DFT results

[EAM (force field)] FeCoPd (space group Imm2): lowest Γ-point phonon frequency excluding acoustic modes (imaginary reported as negative) = 135.5 cm⁻¹
[PET-MAD-S 1.6 (machine-learned potential)] KSn3P3 (space group Pnma): lowest Γ-point phonon frequency excluding acoustic modes (imaginary reported as negative) = 16.65 cm⁻¹